Calculated properties

According to r²SCAN, K2N2Cl in C2/m (uniaxial strain ε = +0.75% along [100]) has a unit-cell parameter a of 7.545 angstrom, a lattice constant b of 4.214 angstrom, a lattice constant c of 7.996 angstrom, a theoretical density of 2.004 g/cm^3, an average nearest-neighbour interatomic distance of 2.188 angstrom and a shortest K–neighbor distance in the first coordination shell of 2.749 angstrom.
According to HSE06+D3, cinnabar-type HgO (remark: doubtful: two programs disagree under rev-vdW-DF2) has a unit-cell parameter a of 3.676 angstrom, a lattice constant c of 8.851 angstrom, an average nearest-neighbour interatomic distance of 2.031 angstrom, a shortest O–neighbor distance in the first coordination shell of 2.031 angstrom and a maximum first-shell bond length around oxygen of 2.031 angstrom. In experiments on HgO (P3221), a = 3.577, c = 8.681 Å (trigonal).